DFT results

Compound  Case  Functional  Remark  Result
a-InGaZnO (In:Ga:Zn = 2:1:1)  In atom (neighbours O at 2.06 and 2.10 Å; H at 2.04 Å; nearest metal Zn at 3.03 Å; 2.04 Å from the defect) with the most spin in its sphere at an O vacancy holding one H (charge 0; as H on metal; the missing O was bonded to 1 In, 1 Ga and 1 Zn; nearest metals Ga at 1.7 Å, Zn at 1.9 Å, In at 2.5 Å, In at 3.7 Å and In at 3.9 Å)  r2SCAN meta-GGA  not checked against measurements; a learned potential made the glass; it may ionize in a larger cell; this method's Ga and In couplings were 30 to 70% too small in two measured radicals; the isotropic part lacks core polarization; this form is never the stable one in HSE06  ¹¹⁵In hyperfine tensor average (Axx + Ayy + Azz)/3 7224 MHz; weakest principal hyperfine coupling to the indium-115 nucleus 7139 MHz; intermediate-magnitude principal value of the ¹¹⁵In hyperfine tensor 7140 MHz; largest-magnitude principal value of the ¹¹⁵In hyperfine tensor 7392 MHz
a-InGaO (In:Ga = 1:2)  In atom (neighbours O at 2.03, 2.06, 2.16, 2.22 and 2.25 Å; nearest metal Ga at 3.04 Å; 7.1 Å from the defect) at an O vacancy holding one H (charge 0; as H on metal; the missing O was bonded to 2 In and 2 Ga; nearest metals Ga at 1.7 Å, Ga at 2.3 Å, In at 2.4 Å, In at 2.6 Å and Ga at 3.6 Å)  r2SCAN meta-GGA  not checked against measurements; a learned potential made the glass; it may ionize in a larger cell; this method's Ga and In couplings were 30 to 70% too small in two measured radicals; the isotropic part lacks core polarization; this form is never the stable one in HSE06  ¹¹⁵In hyperfine tensor average (Axx + Ayy + Azz)/3 175 MHz; weakest principal hyperfine coupling to the indium-115 nucleus 169 MHz; intermediate-magnitude principal value of the ¹¹⁵In hyperfine tensor 170 MHz; largest-magnitude principal value of the ¹¹⁵In hyperfine tensor 187 MHz
a-InGaZnO (In:Ga:Zn = 1:1:2)  In atom (neighbours O at 2.14, 2.16, 2.19, 2.24 and 2.46 Å; H at 1.87 Å; nearest metal Zn at 2.97 Å; 1.87 Å from the defect) at an O vacancy holding one H (charge 0; as H on metal; the missing O was bonded to 3 In and 1 Zn; nearest metals Zn at 1.9 Å, In at 2.0 Å, In at 2.3 Å, In at 2.6 Å and Zn at 3.7 Å)  r2SCAN meta-GGA  not checked against measurements; a learned potential made the glass; it may ionize in a larger cell; this method's Ga and In couplings were 30 to 70% too small in two measured radicals; the isotropic part lacks core polarization; this form is never the stable one in HSE06  ¹¹⁵In hyperfine tensor average (Axx + Ayy + Azz)/3 1050 MHz; weakest principal hyperfine coupling to the indium-115 nucleus 1019 MHz; intermediate-magnitude principal value of the ¹¹⁵In hyperfine tensor 1021 MHz; largest-magnitude principal value of the ¹¹⁵In hyperfine tensor 1110 MHz
low-density a-InGaZnO₄ (ρ = 4.75 g/cm³)  In atom (neighbours O at 2.12, 2.16, 2.18 and 2.31 Å; nearest metal Ga at 3.01 Å; 2.99 Å from the defect) with the most spin in its sphere at an O vacancy holding one H (charge 0; as H on metal; the missing O was bonded to 3 In; nearest metals In at 2.3 Å, In at 2.3 Å, In at 3.0 Å, Zn at 3.2 Å and Ga at 3.2 Å)  r2SCAN meta-GGA  not checked against measurements; a learned potential made the glass; this method's Ga and In couplings were 30 to 70% too small in two measured radicals; the isotropic part lacks core polarization; this form is never the stable one in HSE06  ¹¹⁵In hyperfine tensor average (Axx + Ayy + Azz)/3 5479 MHz; weakest principal hyperfine coupling to the indium-115 nucleus 5398 MHz; intermediate-magnitude principal value of the ¹¹⁵In hyperfine tensor 5411 MHz; largest-magnitude principal value of the ¹¹⁵In hyperfine tensor 5630 MHz
a-InZnO (In:Zn = 1:2)  metal with the most spin at an O vacancy holding one H (charge 0; with one electron trapped on metals)  LAK on r2SCAN geometries  not checked against measurements; a learned potential made the glass; the isotropic part lacks core polarization; such forms are almost never the stable ones; some sites may ionize in a larger cell  ¹¹⁵In isotropic hfc, average over 6 sites occupied by In 2649 MHz; Fermi-contact term of the ¹¹⁵In hyperfine interaction (lowest value among 6 sites where that atom is In) 1456 MHz; highest ¹¹⁵In Fermi contact hyperfine coupling over 6 sites where the metal in question is In 5873 MHz; variation (1σ) of the isotropic hyperfine coupling constant of the ¹¹⁵In nucleus over 6 sites where that metal is In 1642 MHz
a-InGaZnO (In:Ga:Zn = 2:3:1)  In atom (neighbours O at 2.09, 2.16 and 2.17 Å; nearest metal Zn at 3.15 Å; 2.15 Å from the defect) with the most spin in its sphere at an O vacancy with one H 3.0 Å away (charge 0; as H on metal; the missing O was bonded to 2 Ga and 1 Zn; the metals nearest to the vacant site are Zn at 2.1 Å, In at 2.1 Å, In at 2.5 Å, Ga at 3.2 Å and Ga at 3.6 Å)  LAK on r2SCAN geometries  not checked against measurements; a learned potential made the glass; the isotropic part lacks core polarization; this form is never the stable one in HSE06  ¹¹⁵In hyperfine tensor average (Axx + Ayy + Azz)/3 5862 MHz; weakest principal hyperfine coupling to the indium-115 nucleus 5773 MHz; intermediate-magnitude principal value of the ¹¹⁵In hyperfine tensor 5782 MHz; largest-magnitude principal value of the ¹¹⁵In hyperfine tensor 6033 MHz
a-InZnO (In:Zn = 5:1)  In atom (neighbours O at 2.01, 2.03, 2.24 and 2.43 Å; nearest metal In at 2.99 Å; 3.12 Å from the defect) with the most spin in its sphere at an O vacancy holding one H (charge 0; as H on metal; the missing O was bonded to 3 In; nearest metals In at 2.1 Å, In at 2.1 Å, In at 2.2 Å, In at 3.1 Å and Zn at 3.5 Å)  LAK on r2SCAN geometries  not checked against measurements; a learned potential made the glass; the structure isn't a minimum in HSE06; it may ionize in a larger cell; the isotropic part lacks core polarization; this form is never the stable one in HSE06  ¹¹⁵In hyperfine tensor average (Axx + Ayy + Azz)/3 2914 MHz; weakest principal hyperfine coupling to the indium-115 nucleus 2816 MHz; intermediate-magnitude principal value of the ¹¹⁵In hyperfine tensor 2822 MHz; largest-magnitude principal value of the ¹¹⁵In hyperfine tensor 3105 MHz
a-InZnO (In:Zn = 1:1)  In atom (neighbours O at 2.05, 2.13 and 2.21 Å; nearest metal Zn at 2.95 Å; 2.86 Å from the defect) with the most spin in its sphere at an O vacancy holding one H (charge 0; as H on metal; the missing O was bonded to 2 In and 1 Zn; nearest metals Zn at 1.9 Å, In at 2.1 Å, In at 2.9 Å, In at 3.2 Å and In at 3.4 Å)  HSE06 on r2SCAN geometries  not checked against measurements; a learned potential made the glass; it may ionize in a larger cell; this method's Ga and In couplings were 30 to 70% too small in two measured radicals; the isotropic part lacks core polarization; this form is never the stable one in HSE06  ¹¹⁵In hyperfine tensor average (Axx + Ayy + Azz)/3 7496 MHz; weakest principal hyperfine coupling to the indium-115 nucleus 7401 MHz; intermediate-magnitude principal value of the ¹¹⁵In hyperfine tensor 7403 MHz; largest-magnitude principal value of the ¹¹⁵In hyperfine tensor 7684 MHz
a-InGaZnO (In:Ga:Zn = 1:1:4)  In atom (neighbours O at 2.10, 2.11, 2.12, 2.15 and 2.23 Å; nearest metal Zn at 2.98 Å; 4.83 Å from the defect) at an O vacancy holding one H (charge 0; as H on metal; the missing O was bonded to 1 Ga and 2 Zn; nearest metals Zn at 1.7 Å, Ga at 1.8 Å, Zn at 2.1 Å, Zn at 3.1 Å and Zn at 3.2 Å)  r2SCAN meta-GGA  not checked against measurements; a learned potential made the glass; it may ionize in a larger cell; this method's Ga and In couplings were 30 to 70% too small in two measured radicals; the isotropic part lacks core polarization; this form is never the stable one in HSE06  ¹¹⁵In hyperfine tensor average (Axx + Ayy + Azz)/3 156 MHz; weakest principal hyperfine coupling to the indium-115 nucleus 153 MHz; intermediate-magnitude principal value of the ¹¹⁵In hyperfine tensor 154 MHz; largest-magnitude principal value of the ¹¹⁵In hyperfine tensor 161 MHz
a-InGaZnO (In:Ga:Zn = 3:1:1)  In atom (neighbours O at 2.07, 2.08, 2.09 and 2.33 Å; nearest metal Ga at 2.94 Å; 2.96 Å from the defect) at an O vacancy holding one H (charge 0; as H on metal; the missing O was bonded to 1 In and 3 Zn; nearest metals Zn at 2.0 Å, Zn at 2.0 Å, In at 2.2 Å, Zn at 2.8 Å and In at 3.0 Å)  LAK on r2SCAN geometries  not checked against measurements; a learned potential made the glass; it may ionize in a larger cell; the isotropic part lacks core polarization; this form is never the stable one in HSE06  ¹¹⁵In hyperfine tensor average (Axx + Ayy + Azz)/3 2124 MHz; weakest principal hyperfine coupling to the indium-115 nucleus 2071 MHz; intermediate-magnitude principal value of the ¹¹⁵In hyperfine tensor 2077 MHz; largest-magnitude principal value of the ¹¹⁵In hyperfine tensor 2224 MHz
a-InGaZnO (In:Ga:Zn = 5:1:6)  In atom (neighbours O at 2.06, 2.12, 2.18 and 2.27 Å; nearest metal Zn at 2.75 Å; 2.03 Å from the defect) with the most spin in its sphere at an O vacancy holding one H (charge 0; as H on metal; the missing O was bonded to 2 In and 2 Zn; nearest metals Zn at 1.9 Å, In at 2.0 Å, In at 2.0 Å, Zn at 2.3 Å and Zn at 3.1 Å)  r2SCAN meta-GGA  not checked against measurements; a learned potential made the glass; it may ionize in a larger cell; this method's Ga and In couplings were 30 to 70% too small in two measured radicals; the isotropic part lacks core polarization; this form is never the stable one in HSE06  ¹¹⁵In hyperfine tensor average (Axx + Ayy + Azz)/3 2448 MHz; weakest principal hyperfine coupling to the indium-115 nucleus 2379 MHz; intermediate-magnitude principal value of the ¹¹⁵In hyperfine tensor 2384 MHz; largest-magnitude principal value of the ¹¹⁵In hyperfine tensor 2581 MHz
a-InGaO (In:Ga = 1:5)  In atom (neighbours O at 2.09, 2.12, 2.12, 2.20, 2.22 and 2.62 Å; nearest metal Ga at 2.93 Å; 3.94 Å from the defect) at an O vacancy with one H 3.3 Å away (charge 0; as H on metal; the missing O was bonded to 3 Ga; the metals nearest to the vacant site are Ga at 1.4 Å, Ga at 1.8 Å, Ga at 2.2 Å, Ga at 3.2 Å and Ga at 3.6 Å)  LAK on r2SCAN geometries  not checked against measurements; a learned potential made the glass; the isotropic part lacks core polarization; this form is never the stable one in HSE06  ¹¹⁵In hyperfine tensor average (Axx + Ayy + Azz)/3 30.1 MHz; weakest principal hyperfine coupling to the indium-115 nucleus 29.9 MHz; intermediate-magnitude principal value of the ¹¹⁵In hyperfine tensor 30.0 MHz; largest-magnitude principal value of the ¹¹⁵In hyperfine tensor 30.6 MHz